hafnon (hafnium(IV) silicate), Y_Hf center, ground-state configuration in each charge state
functional: HSE06
remark: not checked against measurements
ΔEf (q = -1, EF = E_VBM) at a hydrostatic volume change ΔV/V0 = -1.5%: 197 meV
ΔEf (q = -1, EF = E_VBM) at a hydrostatic volume change ΔV/V0 = +1.5%: -196 meV
strain-induced shift in formation energy under -2% in-plane biaxial strain on (001), q = -1, EF = E_VBM: 366 meV
strain-induced shift in formation energy under +2% in-plane biaxial strain on (001), q = -1, EF = E_VBM: -342 meV
E_form(ε = -1%) − E_form(ε = 0), uniaxial σ ∥ [100], q = -1, EF = EV, lowest-energy orientation: 84 meV
E_form(ε = +1%) − E_form(ε = 0), uniaxial σ ∥ [100], q = -1, EF = EV, lowest-energy orientation: -83 meV